Relaxed structures from a DFT study of Cl on C's site at the threading edge (a-type) dislocation in SiC (P63mc)

They can include metastable forms and reference structures, such as a clean host or a free molecule. Learned potentials proposed many of the starting structures, and made any amorphous part.

The defect in the perfect supercell (C239ClSi240, net moment 1 μB), relaxed in r2SCAN:
480
Lattice="15.3883 -15.992 0 15.3883 15.992 0 0 0 10.0766" pbc="T T T"
Si 15.428 -10.643 0.03
Si 18.424 -10.644 0.034
Si 13.849 -7.988 -0.001
Si 20.006 -7.988 -0.001
Si 15.387 -5.322 -0.001
Si 18.468 -5.322 0
Si 21.543 -5.327 -0.001
Si 6.207 -0.012 -0.001
Si 27.669 -0.024 0.01
Si 4.625 2.68 -0.001
Si 13.814 13.309 0.013
Si 16.925 13.303 0.002
Si 3.35 -0.16 0.092
Si 30.27 -0.298 0.202
Si 16.93 -12.623 0.25
C 16.934 -13.36 1.947
C 13.85 -13.327 1.883
C 12.303 -10.66 1.886
C 15.347 -10.62 1.917
C 18.511 -10.619 1.92
C 7.697 -8 1.886
C 10.773 -7.995 1.887
C 13.844 -7.978 1.888
C 16.928 -7.985 1.889
C 20.011 -7.978 1.888
C 6.162 -5.34 1.885
C 9.237 -5.333 1.887
C 12.31 -5.323 1.887
C 15.388 -5.321 1.888
C 18.466 -5.321 1.888
C 21.544 -5.324 1.888
C 24.617 -5.334 1.887
C 4.63 -2.683 1.885
C 7.703 -2.671 1.887
C 10.776 -2.663 1.887
C 13.851 -2.66 1.887
C 16.927 -2.659 1.887
C 20.003 -2.661 1.888
C 23.078 -2.664 1.887
C 26.153 -2.671 1.888
C 3.103 -0.02 1.896
C 6.174 -0.006 1.885
C 9.242 -0.001 1.885
C 12.314 0.002 1.886
C 15.389 0.003 1.887
C 18.465 0.003 1.887
C 21.539 0.002 1.887
C 24.609 -0.001 1.887
C 27.668 0.003 1.899
C 4.622 2.667 1.884
C 7.7 2.664 1.885
C 10.775 2.665 1.886
C 13.851 2.666 1.886
C 16.928 2.666 1.887
C 20.004 2.666 1.887
C 23.081 2.665 1.887
C 26.156 2.667 1.886
C 6.165 5.332 1.887
C 9.236 5.329 1.887
C 12.312 5.329 1.886
C 15.389 5.329 1.886
C 18.467 5.329 1.886
C 21.544 5.329 1.886
C 24.619 5.33 1.887
C 7.693 7.996 1.888
C 10.769 7.99 1.887
C 13.849 7.992 1.887
C 16.929 7.991 1.886
C 20.007 7.992 1.886
C 12.302 10.648 1.887
C 15.389 10.651 1.886
C 18.469 10.653 1.885
C 13.838 13.289 1.902
C 16.928 13.316 1.883
C 15.391 15.981 1.938
Si 16.93 -11.505 2.441
Si 15.389 -14.214 2.515
Si 13.844 -11.534 2.523
Si 9.237 -8.887 2.518
Si 12.316 -8.882 2.517
Si 15.377 -8.863 2.528
Si 18.478 -8.863 2.529
Si 21.539 -8.881 2.518
Si 7.703 -6.227 2.517
Si 10.778 -6.22 2.518
Si 13.849 -6.21 2.518
Si 16.927 -6.21 2.517
Si 20.006 -6.209 2.518
Si 23.078 -6.219 2.518
Si 6.171 -3.57 2.519
Si 9.243 -3.559 2.518
Si 12.315 -3.551 2.518
Si 21.541 -3.551 2.519
Si 24.613 -3.558 2.518
Si 15.39 -3.549 2.519
Si 18.465 -3.549 2.519
Si 1.54 -0.904 2.512
Si 4.658 -0.914 2.526
Si 7.713 -0.894 2.519
Si 10.78 -0.889 2.518
Si 13.853 -0.886 2.518
Si 16.927 -0.885 2.518
Si 20.002 -0.886 2.518
Si 23.075 -0.889 2.518
Si 26.141 -0.891 2.523
Si 29.2 -0.916 2.5
Si 3.086 1.782 2.513
Si 6.164 1.779 2.514
Si 9.238 1.778 2.517
Si 12.314 1.778 2.518
Si 15.39 1.778 2.518
Si 18.466 1.778 2.518
Si 21.543 1.777 2.518
Si 24.619 1.776 2.517
Si 27.69 1.778 2.518
Si 7.697 4.445 2.516
Si 10.773 4.443 2.518
Si 13.85 4.442 2.518
Si 16.928 4.441 2.518
Si 20.006 4.441 2.518
Si 23.083 4.441 2.518
Si 26.159 4.444 2.516
Si 4.624 4.462 2.525
Si 9.229 7.106 2.518
Si 12.308 7.105 2.518
Si 15.387 7.104 2.517
Si 18.467 7.103 2.517
Si 21.547 7.103 2.517
Si 10.764 9.765 2.518
Si 13.844 9.767 2.517
Si 16.927 9.765 2.516
Si 20.01 9.765 2.517
Si 12.297 12.419 2.523
Si 15.379 12.421 2.521
Si 18.472 12.425 2.515
C 15.382 -14.216 4.407
C 13.848 -11.549 4.415
C 16.928 -11.524 4.39
C 9.236 -8.886 4.412
C 12.314 -8.883 4.413
C 15.389 -8.868 4.419
C 18.466 -8.868 4.42
C 21.541 -8.884 4.414
C 7.7 -6.223 4.412
C 10.776 -6.219 4.413
C 13.85 -6.212 4.413
C 16.927 -6.206 4.411
C 20.004 -6.213 4.414
C 23.078 -6.22 4.413
C 6.165 -3.562 4.412
C 9.239 -3.557 4.412
C 12.313 -3.551 4.413
C 21.54 -3.551 4.413
C 24.613 -3.558 4.411
C 15.389 -3.547 4.413
C 18.465 -3.547 4.413
C 1.544 -0.896 4.402
C 4.636 -0.902 4.409
C 7.704 -0.894 4.412
C 10.777 -0.889 4.412
C 13.851 -0.885 4.412
C 16.927 -0.884 4.413
C 20.003 -0.886 4.413
C 23.077 -0.889 4.413
C 26.149 -0.895 4.415
C 29.216 -0.905 4.407
C 3.088 1.772 4.404
C 6.162 1.772 4.407
C 9.237 1.776 4.411
C 12.313 1.778 4.412
C 15.389 1.779 4.412
C 18.466 1.779 4.412
C 21.543 1.778 4.412
C 24.619 1.775 4.412
C 27.695 1.774 4.411
C 4.619 4.44 4.418
C 7.694 4.441 4.412
C 10.772 4.442 4.412
C 13.85 4.443 4.412
C 16.928 4.443 4.412
C 20.006 4.442 4.412
C 23.083 4.442 4.412
C 26.161 4.442 4.412
C 9.23 7.106 4.413
C 12.309 7.106 4.412
C 15.388 7.107 4.412
C 18.467 7.106 4.412
C 21.546 7.106 4.412
C 10.767 9.768 4.413
C 13.847 9.771 4.412
C 16.928 9.77 4.411
C 20.009 9.769 4.411
C 12.3 12.429 4.416
C 15.389 12.434 4.415
C 18.472 12.433 4.409
Si 13.841 -13.322 5.029
Si 16.926 -13.292 4.978
Si 12.313 -10.66 5.039
Si 15.393 -10.65 5.028
Si 18.461 -10.65 5.029
Si 7.699 -8.001 5.036
Si 10.777 -7.998 5.037
Si 13.852 -7.99 5.04
Si 16.927 -7.981 5.038
Si 20.003 -7.989 5.041
Si 23.078 -7.997 5.037
Si 6.163 -5.34 5.035
Si 9.24 -5.335 5.036
Si 12.314 -5.329 5.037
Si 15.389 -5.324 5.037
Si 18.465 -5.324 5.037
Si 21.541 -5.328 5.038
Si 24.615 -5.334 5.037
Si 4.627 -2.681 5.032
Si 7.705 -2.671 5.035
Si 10.778 -2.666 5.036
Si 13.852 -2.662 5.037
Si 16.927 -2.661 5.037
Si 20.003 -2.662 5.037
Si 23.077 -2.666 5.037
Si 26.149 -2.672 5.036
Si 3.097 -0.009 4.99
Si 6.173 -0.001 5.032
Si 9.243 0 5.035
Si 12.315 0.002 5.036
Si 15.39 0.002 5.036
Si 18.465 0.002 5.037
Si 21.541 0.001 5.037
Si 24.614 -0.001 5.037
Si 27.685 -0.004 5.032
Si 30.752 -0.011 4.986
Si 4.627 2.668 5.029
Si 7.7 2.667 5.034
Si 10.775 2.666 5.036
Si 13.851 2.666 5.036
Si 16.928 2.666 5.036
Si 20.005 2.665 5.036
Si 23.082 2.665 5.036
Si 26.158 2.665 5.036
Si 6.154 5.333 5.04
Si 9.232 5.331 5.036
Si 12.31 5.33 5.036
Si 15.389 5.329 5.036
Si 18.467 5.329 5.036
Si 21.546 5.328 5.036
Si 24.624 5.329 5.037
Si 10.768 7.993 5.037
Si 13.848 7.993 5.036
Si 16.928 7.992 5.035
Si 20.008 7.99 5.035
Si 12.304 10.654 5.038
Si 15.386 10.655 5.037
Si 18.468 10.652 5.034
Si 13.838 13.316 5.034
Si 16.929 13.316 5.028
C 13.844 -13.327 6.913
C 16.929 -13.311 6.893
C 12.313 -10.659 6.927
C 15.39 -10.655 6.919
C 18.466 -10.657 6.92
C 7.697 -7.999 6.924
C 10.774 -7.996 6.925
C 13.85 -7.991 6.927
C 16.928 -7.981 6.919
C 20.005 -7.991 6.928
C 6.161 -5.336 6.923
C 9.237 -5.333 6.924
C 12.312 -5.328 6.925
C 15.388 -5.324 6.925
C 18.466 -5.324 6.925
C 21.542 -5.328 6.926
C 24.617 -5.334 6.925
C 4.624 -2.672 6.922
C 7.701 -2.67 6.923
C 10.775 -2.665 6.925
C 13.851 -2.662 6.925
C 16.927 -2.661 6.925
C 20.004 -2.662 6.925
C 23.079 -2.666 6.925
C 26.152 -2.672 6.921
C 3.097 -0.014 6.897
C 6.163 -0.006 6.922
C 9.238 -0.002 6.923
C 12.313 0.001 6.924
C 15.389 0.002 6.925
C 18.465 0.002 6.925
C 21.541 0.001 6.925
C 24.617 -0.002 6.925
C 27.693 -0.005 6.921
C 4.625 2.661 6.917
C 7.697 2.664 6.923
C 10.774 2.665 6.924
C 13.851 2.666 6.925
C 16.927 2.666 6.925
C 20.005 2.666 6.925
C 23.082 2.665 6.925
C 26.159 2.664 6.925
C 6.154 5.332 6.928
C 9.232 5.33 6.925
C 12.31 5.33 6.925
C 15.389 5.33 6.925
C 18.467 5.33 6.925
C 21.545 5.329 6.925
C 24.623 5.33 6.925
C 7.692 7.995 6.925
C 10.769 7.993 6.925
C 13.848 7.994 6.925
C 16.927 7.993 6.924
C 20.007 7.993 6.924
C 12.307 10.656 6.925
C 15.387 10.657 6.926
C 18.468 10.656 6.923
C 13.845 13.32 6.922
C 16.932 13.319 6.92
C 15.375 15.979 6.897
Si 1.54 0.891 7.243
Si 15.373 -12.427 7.546
Si 18.481 -12.428 7.549
Si 3.085 -1.797 7.539
Si 4.636 0.894 7.54
Si 29.22 0.897 7.542
Si 15.386 14.196 7.543
Si 12.307 -12.435 7.557
Si 10.775 -9.773 7.558
Si 13.853 -9.767 7.568
Si 16.927 -9.755 7.552
Si 20.001 -9.766 7.569
Si 9.238 -7.111 7.556
Si 12.313 -7.106 7.559
Si 15.389 -7.101 7.559
Si 18.466 -7.101 7.559
Si 21.542 -7.105 7.56
Si 4.623 -4.456 7.551
Si 7.701 -4.449 7.555
Si 10.776 -4.443 7.556
Si 13.851 -4.439 7.557
Si 16.927 -4.438 7.557
Si 20.004 -4.439 7.557
Si 23.079 -4.442 7.557
Si 26.154 -4.447 7.557
Si 6.168 -1.784 7.551
Si 9.241 -1.778 7.555
Si 12.315 -1.775 7.556
Si 15.39 -1.774 7.556
Si 18.466 -1.774 7.557
Si 21.541 -1.776 7.557
Si 24.615 -1.779 7.557
Si 27.686 -1.785 7.551
Si 7.706 0.89 7.552
Si 10.778 0.89 7.555
Si 13.852 0.89 7.556
Si 16.928 0.889 7.556
Si 20.004 0.889 7.556
Si 23.079 0.888 7.557
Si 26.152 0.888 7.56
Si 6.161 3.559 7.556
Si 9.236 3.555 7.555
Si 12.313 3.554 7.556
Si 15.389 3.553 7.556
Si 18.467 3.553 7.556
Si 21.544 3.552 7.556
Si 24.621 3.553 7.557
Si 7.692 6.22 7.559
Si 10.771 6.217 7.556
Si 13.849 6.217 7.556
Si 16.928 6.216 7.556
Si 20.007 6.215 7.556
Si 23.085 6.216 7.556
Si 9.229 8.882 7.557
Si 12.307 8.879 7.557
Si 15.387 8.878 7.556
Si 18.468 8.876 7.555
Si 21.548 8.877 7.555
Si 13.843 11.541 7.56
Si 16.927 11.537 7.554
C 15.335 -12.42 9.415
C 18.527 -12.425 9.416
C 16.927 -9.718 9.428
C 4.626 -4.466 9.446
C 7.699 -4.449 9.45
C 3.101 -1.816 9.443
C 6.17 -1.788 9.448
C 9.24 -1.777 9.45
C 27.672 -1.796 9.438
Cl 1.547 0.882 9.445
C 4.657 0.881 9.444
C 7.714 0.89 9.447
C 10.779 0.89 9.45
C 29.19 0.908 9.424
C 6.163 3.552 9.45
C 9.238 3.554 9.45
C 20.006 6.215 9.45
C 18.468 8.876 9.449
C 21.548 8.875 9.449
C 16.931 11.539 9.449
C 15.39 14.151 9.426
C 12.305 -12.437 9.451
C 10.772 -9.772 9.451
C 13.851 -9.756 9.457
C 20.002 -9.758 9.458
C 9.235 -7.11 9.451
C 12.307 -7.099 9.452
C 15.384 -7.091 9.453
C 18.471 -7.091 9.453
C 21.547 -7.1 9.452
C 26.153 -4.452 9.451
C 10.773 -4.439 9.451
C 13.848 -4.434 9.451
C 16.927 -4.435 9.452
C 20.006 -4.435 9.451
C 23.081 -4.44 9.451
C 12.313 -1.774 9.45
C 15.389 -1.773 9.451
C 18.465 -1.773 9.451
C 21.54 -1.774 9.451
C 24.612 -1.778 9.451
C 13.852 0.89 9.45
C 16.927 0.89 9.451
C 20.002 0.89 9.451
C 23.074 0.889 9.451
C 26.14 0.885 9.452
C 12.313 3.554 9.45
C 15.389 3.553 9.45
C 18.466 3.553 9.45
C 21.542 3.553 9.45
C 24.618 3.554 9.451
C 7.694 6.219 9.452
C 10.771 6.215 9.45
C 13.85 6.216 9.45
C 16.928 6.216 9.45
C 23.083 6.216 9.45
C 9.231 8.88 9.451
C 12.306 8.874 9.451
C 15.388 8.878 9.45
C 13.837 11.53 9.452
Si 13.844 -13.317 10.072
Si 12.32 -10.654 10.074
Si 7.7 -8.003 10.074
Si 10.776 -7.996 10.075
Si 16.928 -7.972 10.072
Si 23.079 -7.996 10.075
Si 6.168 -5.347 10.074
Si 9.24 -5.336 10.074
Si 12.312 -5.327 10.075
Si 24.615 -5.336 10.075
Si 4.654 -2.71 10.075
Si 7.712 -2.676 10.074
Si 10.779 -2.666 10.075
Si 13.852 -2.662 10.075
Si 16.927 -2.662 10.075
Si 20.003 -2.662 10.075
Si 23.076 -2.665 10.075
Si 26.143 -2.677 10.073
Si 9.249 -0.001 10.074
Si 12.317 0.001 10.074
Si 15.39 0.002 10.075
Si 18.465 0.002 10.075
Si 21.539 0.001 10.075
Si 24.608 -0.001 10.075
Si 7.702 2.672 10.075
Si 10.776 2.667 10.074
Si 13.851 2.666 10.074
Si 16.928 2.665 10.074
Si 20.004 2.665 10.075
Si 23.081 2.665 10.075
Si 26.156 2.665 10.074
Si 6.145 5.34 10.075
Si 9.231 5.331 10.075
Si 12.31 5.329 10.074
Si 15.388 5.328 10.074
Si 18.467 5.328 10.074
Si 21.545 5.328 10.074
Si 24.625 5.33 10.075
Si 10.767 7.99 10.075
Si 13.847 7.991 10.074
Si 16.926 7.99 10.074
Si 20.008 7.989 10.074
Si 12.3 10.647 10.075
Si 18.467 10.646 10.074
Si 15.381 10.653 10.074

The defect in the perfect supercell (C239ClSi240, net moment 1 μB), relaxed in r2SCAN:
480
Lattice="15.3883 -15.992 0 15.3883 15.992 0 0 0 10.0766" pbc="T T T"
Si 12.306 -10.652 0.002
Si 18.469 -10.652 0.003
Si 20.006 -7.992 -0.001
Si 6.165 -0.002 0.001
Si 24.61 -0.002 0.002
Si 4.621 2.668 0.002
Si 26.154 2.668 0.001
Si 6.158 5.333 -0.001
Si 10.77 7.991 -0.001
Si 13.848 7.991 -0.001
Si 12.305 10.653 0.003
Si 15.388 10.654 0.002
Si 18.472 10.652 0.001
C 13.793 -13.295 1.851
C 16.981 -13.299 1.854
C 12.303 -10.642 1.889
C 15.387 -10.621 1.869
C 18.47 -10.644 1.889
C 7.695 -7.999 1.886
C 10.768 -7.988 1.886
C 13.844 -7.982 1.886
C 16.931 -7.983 1.886
C 20.007 -7.989 1.887
C 6.163 -5.341 1.886
C 9.234 -5.329 1.886
C 12.31 -5.325 1.886
C 15.388 -5.326 1.886
C 18.466 -5.325 1.886
C 21.541 -5.329 1.887
C 24.613 -5.341 1.886
C 4.648 -2.684 1.871
C 7.707 -2.666 1.886
C 10.776 -2.664 1.886
C 13.85 -2.663 1.886
C 16.925 -2.663 1.886
C 19.999 -2.664 1.886
C 23.068 -2.666 1.886
C 26.125 -2.685 1.868
Cl 0.007 -0.005 1.855
C 3.133 0.028 1.855
C 6.176 -0.003 1.888
C 9.243 0 1.886
C 12.314 0.001 1.886
C 15.388 0.001 1.886
C 18.462 0 1.886
C 21.533 0 1.886
C 24.6 -0.004 1.889
C 27.643 0.032 1.85
C 4.629 2.671 1.89
C 7.699 2.665 1.887
C 10.775 2.665 1.886
C 13.85 2.664 1.886
C 16.926 2.664 1.886
C 20.001 2.665 1.886
C 23.077 2.665 1.887
C 26.148 2.671 1.889
C 6.158 5.333 1.887
C 9.233 5.328 1.887
C 12.31 5.327 1.886
C 15.388 5.328 1.887
C 18.465 5.327 1.886
C 21.543 5.327 1.886
C 24.618 5.333 1.887
C 7.692 7.993 1.886
C 10.767 7.988 1.887
C 13.848 7.989 1.887
C 16.928 7.989 1.887
C 20.009 7.987 1.886
C 12.298 10.647 1.889
C 15.389 10.645 1.89
C 18.479 10.644 1.888
C 13.852 13.264 1.853
C 16.93 13.263 1.855
Si 13.86 -11.52 2.521
Si 16.912 -11.522 2.524
Si 9.233 -8.883 2.517
Si 12.305 -8.872 2.517
Si 15.388 -8.862 2.51
Si 18.469 -8.873 2.517
Si 21.543 -8.883 2.517
Si 7.699 -6.223 2.517
Si 10.772 -6.214 2.517
Si 13.847 -6.211 2.517
Si 16.928 -6.211 2.517
Si 20.004 -6.215 2.518
Si 23.077 -6.223 2.517
Si 6.174 -3.565 2.51
Si 9.24 -3.553 2.517
Si 12.312 -3.551 2.517
Si 15.388 -3.551 2.517
Si 18.463 -3.551 2.517
Si 21.535 -3.553 2.517
Si 24.602 -3.564 2.51
Si 4.64 -0.912 2.521
Si 7.708 -0.89 2.517
Si 10.777 -0.888 2.517
Si 13.851 -0.887 2.517
Si 16.925 -0.887 2.518
Si 19.998 -0.888 2.517
Si 23.068 -0.89 2.517
Si 26.14 -0.913 2.521
Si 3.093 1.785 2.511
Si 6.164 1.775 2.517
Si 9.237 1.776 2.517
Si 12.312 1.777 2.517
Si 15.388 1.776 2.517
Si 18.463 1.776 2.517
Si 21.539 1.776 2.517
Si 24.612 1.773 2.517
Si 27.684 1.785 2.511
Si 7.695 4.441 2.517
Si 10.772 4.44 2.518
Si 13.849 4.44 2.517
Si 16.926 4.44 2.517
Si 20.004 4.44 2.517
Si 23.081 4.441 2.517
Si 4.617 4.45 2.517
Si 26.158 4.451 2.517
Si 9.23 7.103 2.518
Si 12.308 7.103 2.517
Si 15.388 7.104 2.517
Si 18.468 7.102 2.517
Si 21.546 7.103 2.517
Si 10.764 9.763 2.517
Si 13.842 9.765 2.517
Si 16.933 9.764 2.517
Si 20.013 9.761 2.517
Si 12.279 12.437 2.524
Si 15.388 12.419 2.51
Si 18.498 12.428 2.521
Si 15.388 -13.646 2.687
Si 2 -1.156 2.673
Si 28.744 -1.174 2.687
C 15.39 -14.19 4.444
C 13.838 -11.534 4.417
C 16.937 -11.534 4.419
C 9.233 -8.884 4.412
C 12.308 -8.875 4.412
C 15.387 -8.876 4.408
C 18.468 -8.876 4.412
C 21.542 -8.884 4.412
C 7.698 -6.221 4.412
C 10.772 -6.216 4.412
C 13.849 -6.214 4.412
C 16.926 -6.214 4.412
C 20.003 -6.216 4.412
C 23.078 -6.221 4.412
C 6.163 -3.558 4.408
C 9.237 -3.554 4.412
C 12.312 -3.552 4.412
C 15.388 -3.551 4.412
C 18.463 -3.552 4.412
C 21.538 -3.554 4.412
C 24.613 -3.558 4.408
C 1.562 -0.903 4.439
C 4.636 -0.889 4.416
C 7.704 -0.89 4.412
C 10.776 -0.888 4.412
C 13.85 -0.888 4.412
C 16.925 -0.888 4.412
C 20 -0.888 4.412
C 23.072 -0.89 4.412
C 26.14 -0.888 4.418
C 29.217 -0.904 4.444
C 3.08 1.777 4.41
C 6.16 1.777 4.412
C 9.236 1.776 4.412
C 12.312 1.776 4.412
C 15.388 1.777 4.412
C 18.464 1.776 4.412
C 21.54 1.776 4.412
C 24.616 1.777 4.412
C 27.698 1.776 4.411
C 4.619 4.446 4.413
C 7.695 4.442 4.412
C 10.772 4.441 4.412
C 13.849 4.441 4.412
C 16.927 4.44 4.412
C 20.004 4.441 4.412
C 23.081 4.442 4.412
C 26.157 4.445 4.412
C 9.23 7.104 4.412
C 12.309 7.104 4.412
C 15.388 7.104 4.412
C 18.467 7.104 4.412
C 21.546 7.104 4.412
C 10.765 9.765 4.412
C 13.847 9.767 4.413
C 16.929 9.766 4.412
C 20.011 9.765 4.412
C 12.301 12.42 4.419
C 15.389 12.434 4.41
C 18.476 12.421 4.416
Si 15.388 -10.651 5.034
Si 12.3 -10.648 5.038
Si 18.475 -10.649 5.039
Si 7.695 -7.997 5.036
Si 10.77 -7.991 5.036
Si 13.848 -7.99 5.034
Si 16.927 -7.99 5.034
Si 20.006 -7.991 5.036
Si 6.16 -5.335 5.034
Si 9.235 -5.33 5.036
Si 12.311 -5.327 5.036
Si 15.388 -5.327 5.036
Si 18.465 -5.328 5.036
Si 21.541 -5.33 5.036
Si 24.616 -5.334 5.034
Si 4.626 -2.671 5.034
Si 7.7 -2.667 5.034
Si 10.774 -2.664 5.036
Si 13.85 -2.664 5.036
Si 16.926 -2.664 5.036
Si 20.001 -2.665 5.036
Si 23.076 -2.667 5.034
Si 26.151 -2.671 5.034
Si 0 -0.001 4.999
Si 6.171 0.001 5.038
Si 9.239 0 5.036
Si 12.313 0 5.036
Si 15.388 0 5.036
Si 18.463 0 5.036
Si 21.537 0 5.036
Si 24.604 0.002 5.038
Si 4.625 2.67 5.033
Si 7.698 2.666 5.036
Si 10.774 2.665 5.036
Si 13.85 2.664 5.036
Si 16.926 2.664 5.036
Si 20.003 2.664 5.036
Si 23.078 2.666 5.036
Si 26.152 2.669 5.032
Si 6.158 5.333 5.036
Si 9.233 5.329 5.036
Si 12.31 5.328 5.036
Si 15.388 5.328 5.036
Si 18.465 5.328 5.036
Si 21.543 5.329 5.036
Si 24.618 5.332 5.036
Si 7.693 7.995 5.036
Si 10.768 7.991 5.036
Si 13.849 7.99 5.036
Si 16.928 7.99 5.036
Si 20.008 7.99 5.036
Si 12.304 10.645 5.039
Si 15.388 10.65 5.033
Si 18.473 10.645 5.038
Si 13.83 -13.303 5.054
Si 16.948 -13.304 5.054
Si 3.108 0.005 5.051
Si 27.668 0.003 5.053
Si 13.839 13.296 5.054
Si 16.938 13.296 5.051
C 13.84 -13.313 6.929
C 16.936 -13.313 6.93
C 12.304 -10.653 6.926
C 15.388 -10.655 6.924
C 18.472 -10.654 6.927
C 7.694 -7.997 6.924
C 10.77 -7.992 6.925
C 13.848 -7.992 6.923
C 16.927 -7.992 6.923
C 20.006 -7.993 6.925
C 6.157 -5.333 6.923
C 9.233 -5.33 6.924
C 12.31 -5.328 6.925
C 15.388 -5.329 6.925
C 18.465 -5.329 6.925
C 21.543 -5.33 6.925
C 24.619 -5.333 6.923
C 4.622 -2.669 6.923
C 7.697 -2.666 6.923
C 10.773 -2.665 6.924
C 13.85 -2.664 6.925
C 16.926 -2.665 6.925
C 20.002 -2.665 6.925
C 23.078 -2.666 6.923
C 26.154 -2.669 6.924
C -0.001 0 6.905
C 3.093 0 6.927
C 6.164 0.001 6.925
C 9.237 0 6.925
C 12.312 0 6.925
C 15.388 0 6.925
C 18.463 0 6.925
C 21.538 0 6.925
C 24.611 0.001 6.926
C 27.682 0 6.929
C 4.622 2.668 6.922
C 7.697 2.666 6.925
C 10.773 2.665 6.925
C 13.85 2.664 6.925
C 16.926 2.664 6.925
C 20.003 2.664 6.925
C 23.078 2.666 6.925
C 26.154 2.668 6.922
C 6.157 5.332 6.925
C 9.234 5.329 6.925
C 12.31 5.328 6.925
C 15.388 5.328 6.925
C 18.465 5.328 6.925
C 21.542 5.329 6.925
C 24.618 5.332 6.925
C 7.694 7.996 6.925
C 10.77 7.992 6.925
C 13.849 7.991 6.925
C 16.927 7.991 6.925
C 20.006 7.992 6.925
C 12.307 10.651 6.926
C 15.388 10.654 6.922
C 18.469 10.652 6.925
C 13.842 13.311 6.929
C 16.934 13.312 6.927
Si 1.56 0.9 7.513
Si 29.215 0.901 7.515
Si 15.388 14.19 7.513
Si 12.295 -12.425 7.558
Si 15.388 -12.426 7.555
Si 18.48 -12.426 7.559
Si 10.766 -9.767 7.558
Si 13.845 -9.766 7.555
Si 16.931 -9.766 7.555
Si 20.01 -9.767 7.559
Si 9.231 -7.106 7.556
Si 12.309 -7.104 7.556
Si 15.388 -7.105 7.556
Si 18.467 -7.105 7.556
Si 21.544 -7.106 7.556
Si 4.619 -4.449 7.555
Si 7.695 -4.443 7.556
Si 10.772 -4.441 7.556
Si 13.849 -4.441 7.556
Si 16.927 -4.441 7.556
Si 20.004 -4.441 7.556
Si 23.081 -4.443 7.556
Si 26.157 -4.449 7.555
Si 3.088 -1.783 7.554
Si 6.162 -1.777 7.555
Si 9.236 -1.777 7.556
Si 12.312 -1.776 7.556
Si 15.388 -1.776 7.556
Si 18.464 -1.777 7.556
Si 21.54 -1.777 7.556
Si 24.613 -1.776 7.555
Si 27.688 -1.784 7.555
Si 4.634 0.894 7.557
Si 7.702 0.89 7.558
Si 10.775 0.888 7.556
Si 13.85 0.888 7.556
Si 16.926 0.888 7.556
Si 20.001 0.888 7.556
Si 23.074 0.89 7.558
Si 26.141 0.894 7.558
Si 6.162 3.557 7.557
Si 9.236 3.554 7.556
Si 12.312 3.552 7.556
Si 15.388 3.552 7.556
Si 18.464 3.552 7.556
Si 21.54 3.553 7.556
Si 24.614 3.557 7.556
Si 7.696 6.219 7.556
Si 10.772 6.216 7.556
Si 13.849 6.215 7.556
Si 16.927 6.215 7.556
Si 20.004 6.216 7.556
Si 23.08 6.219 7.556
Si 9.232 8.882 7.556
Si 12.308 8.876 7.559
Si 15.388 8.876 7.557
Si 18.467 8.876 7.558
Si 21.544 8.882 7.556
Si 13.846 11.53 7.559
Si 16.93 11.53 7.557
C 12.301 -12.431 9.447
C 15.389 -12.432 9.449
C 18.474 -12.432 9.448
C 13.844 -9.767 9.447
C 16.931 -9.768 9.447
C 12.308 -7.104 9.45
C 4.618 -4.449 9.447
C 7.695 -4.442 9.45
C 26.158 -4.449 9.447
C 3.083 -1.781 9.449
C 6.161 -1.776 9.447
C 9.236 -1.776 9.45
C 21.54 -1.776 9.45
C 24.614 -1.775 9.446
C 27.694 -1.781 9.449
C 1.555 0.896 9.412
C 4.626 0.892 9.447
C 10.775 0.889 9.45
C 20.001 0.888 9.45
C 26.149 0.892 9.446
C 29.221 0.898 9.415
C 18.464 3.552 9.45
C 20.004 6.216 9.45
C 21.543 8.882 9.45
C 13.848 11.539 9.448
C 16.929 11.538 9.447
C 15.389 14.196 9.412
C 10.767 -9.769 9.451
C 20.008 -9.769 9.452
C 9.231 -7.106 9.45
C 15.388 -7.105 9.45
C 18.467 -7.104 9.45
C 21.545 -7.106 9.45
C 10.771 -4.441 9.45
C 13.849 -4.441 9.45
C 16.927 -4.441 9.45
C 20.004 -4.441 9.45
C 23.081 -4.442 9.45
C 12.312 -1.776 9.45
C 15.388 -1.776 9.45
C 18.464 -1.776 9.45
C 7.7 0.89 9.451
C 13.85 0.888 9.45
C 16.925 0.888 9.45
C 23.076 0.889 9.451
C 6.159 3.555 9.451
C 9.235 3.553 9.45
C 12.312 3.552 9.45
C 15.388 3.552 9.45
C 21.54 3.553 9.45
C 24.617 3.555 9.451
C 7.696 6.219 9.45
C 10.772 6.216 9.45
C 13.849 6.215 9.45
C 16.926 6.215 9.45
C 23.08 6.219 9.45
C 9.232 8.882 9.45
C 12.31 8.878 9.452
C 15.388 8.879 9.451
C 18.466 8.878 9.451
Si 0 0 9.75
Si 13.841 -13.31 10.059
Si 16.936 -13.313 10.061
Si 15.388 -10.641 10.07
Si 7.694 -7.997 10.074
Si 10.769 -7.992 10.075
Si 13.847 -7.991 10.075
Si 16.928 -7.991 10.075
Si 6.158 -5.335 10.075
Si 9.233 -5.33 10.074
Si 12.31 -5.328 10.074
Si 15.388 -5.328 10.075
Si 18.466 -5.328 10.074
Si 21.543 -5.33 10.075
Si 24.618 -5.334 10.075
Si 4.632 -2.675 10.07
Si 7.699 -2.666 10.075
Si 10.774 -2.664 10.074
Si 13.85 -2.664 10.074
Si 16.926 -2.664 10.074
Si 20.002 -2.665 10.074
Si 23.077 -2.666 10.075
Si 26.143 -2.675 10.07
Si 3.095 0 10.059
Si 9.238 0 10.075
Si 12.313 0 10.074
Si 15.388 0 10.074
Si 18.463 0 10.074
Si 21.538 0 10.075
Si 27.68 -0.001 10.059
Si 7.698 2.666 10.075
Si 10.774 2.665 10.074
Si 13.85 2.664 10.074
Si 16.926 2.664 10.074
Si 20.002 2.664 10.074
Si 23.078 2.665 10.075
Si 9.234 5.329 10.075
Si 12.311 5.328 10.075
Si 15.388 5.328 10.075
Si 18.465 5.328 10.074
Si 21.542 5.329 10.075
Si 24.618 5.333 10.075
Si 7.694 7.995 10.075
Si 16.928 7.99 10.075
Si 20.006 7.991 10.075
Si 13.842 13.311 10.06
Si 16.936 13.31 10.059
